Simulation summary

aluminium (space group Fm-3m), cleavage fracture on a (111) plane decorated with Os_Al substitutional defects, Γ_Os = 3.63 nm⁻² (1 per 4 primitive 2D cells), cell charge q = 0, cleaved between atomic planes spaced by 2.30 Å / r2SCAN+rVV10 on r2SCAN geometries (remark: the same calculation in r2SCAN missed its lab check) / change in relaxed ideal work of fracture per Os atom (energy at the new surface minus that in the bulk, negative if embrittling): 0.54 eV / relative change in relaxed cleavage energy compared with the pristine crystal: 14.2 %